a-In-Zn-O (cation ratio In:Zn = 1:2), O atom (bonded to 2 In and 2 Zn; 3.05 Å from the defect) at interstitial H (charge +1; as a hydroxyl; nearest metals Zn at 2.3 Å, Zn at 2.4 Å, Zn at 2.6 Å, Zn at 2.6 Å and Zn at 2.6 Å) by DFT-r2SCAN (remark: such values missed their lab check; a learned potential made the glass) => ¹⁷O quadrupole coupling constant (C_Q) 5.53 MHz, EFG asymmetry parameter η 0.58
a-In-Ga-O (cation ratio In:Ga = 2:1), O atom (bonded to 2 In and 2 Ga at 1.89 to 2.42 Å), quenched, defect-free, sample ID 8 by r2SCAN with semicore states (remark: such values missed their lab check; a learned potential made the glass) => ¹⁷O quadrupole coupling constant (C_Q) 2.42 MHz
amorphous InGaZnO_x (In/Ga/Zn molar ratio 1/3/6), O atom (bonded to 1 In, 1 Ga and 2 Zn at 1.87 to 2.15 Å), quenched, defect-free, sample ID 8 by LAK on r2SCAN geometries (remark: such values missed their lab check; a learned potential made the glass) => ¹⁷O quadrupole coupling constant (C_Q) 2.45 MHz
a-Ga-Zn-O (cation ratio Ga:Zn = 5:1), O atom (bonded to 3 Ga; 2.91 Å from the defect) at an O vacancy (charge +2; the missing O was bonded to 3 Ga and 1 Zn; nearest metals Zn at 2.3 Å, Ga at 2.4 Å, Ga at 2.5 Å, Ga at 2.6 Å and Ga at 3.2 Å) by DFT-r2SCAN (remark: such values missed their lab check; a learned potential made the glass; includes a lasting rearrangement of the glass) => ¹⁷O quadrupole coupling constant (C_Q) 4.16 MHz, EFG asymmetry parameter η 0.70
amorphous In-Ga-Zn oxide (In:Ga:Zn = 1:4:1), O atom (bonded to 3 Ga at 1.86 to 1.88 Å) (the lower in coupling of 2 such), defect-free, quenched sample 4 by r2SCAN with semicore states (remark: such values missed their lab check; a learned potential made the glass) => ¹⁷O quadrupole coupling constant (C_Q) 4.86 MHz
a-Ga-Zn-O (cation ratio Ga:Zn = 1:1), O atom (bonded to 2 Ga and 1 Zn at 1.84 to 1.97 Å) (the lower in coupling of 2 such), quenched, defect-free, sample ID 5 by LAK on r2SCAN geometries (remark: such values missed their lab check; a learned potential made the glass) => ¹⁷O quadrupole coupling constant (C_Q) 4.47 MHz
a-Ga-Zn-O (cation ratio Ga:Zn = 1:2), O atom (bonded to 3 Zn at 1.88 to 1.93 Å), quenched, defect-free, sample ID 4 by r2SCAN with semicore states (remark: such values missed their lab check; a learned potential made the glass) => ¹⁷O quadrupole coupling constant (C_Q) 5.09 MHz
a-In-Zn-O (cation ratio In:Zn = 2:1), O atom (bonded to 3 In at 2.05 to 2.14 Å), quenched, defect-free, sample ID 5 by r2SCAN with semicore states (remark: such values missed their lab check; a learned potential made the glass) => ¹⁷O quadrupole coupling constant (C_Q) 5.98 MHz
amorphous In-Ga oxide (In:Ga = 1:5), O atom (bonded to 3 Ga at 1.85 to 1.98 Å), defect-free, quenched sample 5 by LAK on r2SCAN geometries (remark: such values missed their lab check; a learned potential made the glass) => ¹⁷O quadrupole coupling constant (C_Q) 5.16 MHz
low-density a-InGaZnO<sub>4</sub> model with ρ = 5.53 g·cm⁻³, O atom (bonded to 3 Ga; 3.27 Å from the defect) at interstitial H (charge +1; as a hydroxyl; nearest metals Ga at 2.3 Å, Zn at 2.4 Å, Zn at 2.5 Å, Zn at 2.5 Å and Ga at 2.9 Å) by HSE06 on r2SCAN geometries (remark: such values missed their lab check; a learned potential made the glass; the sign means little, as η is near 1) => ¹⁷O quadrupole coupling constant (C_Q) 4.98 MHz
amorphous In-Ga oxide (In:Ga = 1:2), O atom (bonded to 3 Ga at 1.84 to 1.90 Å), defect-free, quenched sample 5 by r2SCAN with semicore states (remark: such values missed their lab check; a learned potential made the glass) => ¹⁷O quadrupole coupling constant (C_Q) 6.83 MHz
amorphous InGaZnO_x (In/Ga/Zn molar ratio 2/1/3), O atom (bonded to 2 In, 1 Ga and 1 Zn; 3.35 Å from the defect) at an O vacancy holding one H (charge -1; as H on metal; the missing O was bonded to 2 In and 2 Zn; nearest metals Zn at 1.7 Å, In at 1.8 Å, Zn at 2.0 Å, In at 2.4 Å and In at 3.5 Å) by DFT-r2SCAN (remark: such values missed their lab check; a learned potential made the glass; it may ionize in a larger cell; metals trap two of the electrons, and in HSE06 such forms are almost never as stable as charge +1) => ¹⁷O quadrupole coupling constant (C_Q) 3.21 MHz, EFG asymmetry parameter η 0.66